Computed values

rhombohedral ScAlIn$_2$O$_6$ (R3, No. 146), +2.4% biaxial strain in the (10-10) plane, other dimensions held; B3LYP; calculated E$_g$ 4.27 eV
InGaAl2N4 (P-42m), +1.5% biaxial strain in the (100) plane; HSE06@PBE; calculated E$_g$ 3.09 eV